Calculated properties

Crystal & Symmetry & Case & Method & Density of states within about 0.4 eV of the Fermi level [states/eV per atom] \\
\hline
CHfNNb & #156 & neutral N monovacancy, 36-atom supercell & GGA-PBE & 0.235 \\
ordered Ba$_{0.75}$Sr$_{0.25}$ & #225 & - & SCAN & 1.354 \\